Simulation summary

| formula | system | theory | remark | calculated E_LUMO − E_HOMO at Γ for the TS cell [eV] | calculated Eg(Γ) of the product cell [eV] |
|---|---|---|---|---|---|
| amorphous Nb2O5 network | reaction Nb-O + NH3 → Nb-NH2 + H-O of one molecule with one Nb-O bond, attack on the Nb of an NbO5 unit at one 3.39 Å bond chosen for a low saddle point, leaving O shared by 2 Nb at 113° and 134° to that bond | PBE0-D3(BJ) on r²SCAN+rVV10 geometries | a learned potential made the glass; the attacked bond doesn't fully break | 4.17 | 4.78 |